compound; space group; system; method; remark; result
HZO; Pc, monoclinic; yttrium-nitrogen pair (YZr–NO), polar orthorhombic phase, Hf and Zr in alternate (001) planes, charge +2, at a 3-fold site of O, C1 symmetry, atom: the defect's N, with 2 O and 2 Hf as neighbours; r2SCAN; the structure may be metastable in r2SCAN; "ωE (stiffest axis, all other atoms clamped) 809 cm^-1; Einstein wavenumber along the intermediate principal axis (all other atoms fixed) 575 cm^-1; lowest vibrational wavenumber from the single-atom partial Hessian (all other atoms frozen) 544 cm^-1"
β-Ga2O3; C2/m; Al on Ga's site next to Be on Ga's site, charge 0, at a 6-fold site of Ga and a 4-fold site of Ga, C1 symmetry, atom: the defect's Be, with 4 O as neighbours; HSE06 at r2SCAN's lattice; -; ωE (stiffest axis, all other atoms clamped) 757 cm^-1
germanium; -; oxygen-phosphorus pair (O_i–P_Ge), at the measured lattice, charge +1, Cs symmetry, atom: the defect's P, with 1 O and 3 Ge as neighbours; r2SCAN; -; "ωE (stiffest axis, all other atoms clamped) 568 cm^-1; Einstein wavenumber along the intermediate principal axis (all other atoms fixed) 349 cm^-1; lowest vibrational wavenumber from the single-atom partial Hessian (all other atoms frozen) 341 cm^-1"
cadmium telluride; -; hydrogen-chlorine pair (H_i–Cl_Te), charge 0, Cs symmetry, atom: the defect's Cl, with 3 Cd and 1 H as neighbours; r2SCAN; -; "ωE (stiffest axis, all other atoms clamped) 187 cm^-1; Einstein wavenumber along the intermediate principal axis (all other atoms fixed) 145 cm^-1; lowest vibrational wavenumber from the single-atom partial Hessian (all other atoms frozen) 56 cm^-1"